Simulation summary

We ran DFT-r2SCAN on an extra B atom in amorphous Ti60Ni40 (in one cell, at the most stable site, with nearby atoms Ni 1.97, Ni 2.08, Ni 2.13, Ti 2.25, Ti 2.30, Ti 2.31, Ti 2.36, Ti 2.43 Å away) (remark: a learned potential made the glass) and found that its Bader charge of B is -1.10 e, its rough partial volume of B is 4.7 Å³, its change in the cell's magnetic moment on adding B is 0.74 μB and its largest displacement of a host atom (one of Ni) is 0.26 Å.
We ran DFT-r2SCAN on cleavage through a sheet of B on Si sites in the (111) plane of CoSi2 (Fm-3m) (fluorite-type structure, 2.05 B per nm² or 1 per 4 primitive cells of the plane, neutral cell, cut between atomic planes 1.53 Å apart, with Si outermost on both sides, with B in the crystal before cleaving) and found that its Bader charge of B is -0.31 e, its shortest B-Co distance is 2.013 Å and its expansion normal to the sheet is -0.14 Å.
We ran DFT-r2SCAN on a Sc-on-B substitution in zincblende boron nitride (charge 0, atom: B with 4 N at 1.53 to 1.57 Å, 5.1 Å from the defect) and found that its Bader charge of B (ground state) is 2.20 e and its change in the Bader charge of B (from the perfect crystal) is 0.01 e.
When an added boron atom in amorphous Ti₃₅Al₁₅N₅₀ (in one cell, at the highest saddle of the easiest endless path, with nearby atoms N 1.37, Ti 2.00, Ti 2.06, Ti 2.18, Ti 2.40 Å away) is calculated with DFT-r2SCAN (remark: a learned potential made the glass), the Bader charge of B is 0.21 e, the rough partial volume of B is 13.6 Å³, the change in the cell's magnetic moment on adding B is -0.69 μB and the largest displacement of a host atom (one of Ti) is 0.54 Å.